Computed values

- PtAl (P213), unsupported 1.22-nm-thick nanosheet with (100) faces, made, 10 atomic layers, both faces Al/Pt-terminated and cut 0.92 Å above the next Al/Pt layer, with 4.2 Cl atoms/nm² adsorbed in an ordered layer on the top face, 300 K, current along the more conductive in-plane <100> axis: RPBE on rescaled r2SCAN geometries (remark: not checked against measurements) ballistic electrical conductance per unit transverse length 4.16 G₀/nm, ballistic Landauer conductance per cross-sectional area G/A 0.261 ×10¹⁵ S/m², ballistic conductance per unit area normalised by its bulk value 1.13, conductivity relative to bulk at the same constant relaxation time 0.954, fraction of the adsorbate-free film's ballistic conductance along the same lattice direction 0.797
- platinum dialuminide (Fm-3m), unsupported 0.21-nm-thick nanosheet with (110) faces, made, 1 atomic layer, 300 K, current along [001]: PBEsol + non-self-consistent spin-orbit coupling on rescaled r2SCAN geometries (remark: not checked against measurements) width-normalized ballistic conductance at ΔEF = -0.2 eV 2.03 G₀/nm, width-normalized ballistic conductance at ΔEF = -0.1 eV 2.34 G₀/nm, width-normalized ballistic conductance at ΔEF = +0.1 eV 2.86 G₀/nm, width-normalized ballistic conductance at ΔEF = +0.2 eV 3.01 G₀/nm
- TiSi2 (Cmcm), free-standing 2.93 nm thick (010) film, 21 atomic layers, both faces Si-terminated and cut 1.99 Å above the next Ti layer, 300 K, current along [001]: RPBE on rescaled r2SCAN geometries (remark: not checked against measurements) width-normalized ballistic conductance at ΔEF = -0.2 eV 16.8 G₀/nm, width-normalized ballistic conductance at ΔEF = -0.1 eV 16.6 G₀/nm, width-normalized ballistic conductance at ΔEF = +0.1 eV 15.4 G₀/nm, width-normalized ballistic conductance at ΔEF = +0.2 eV 15.9 G₀/nm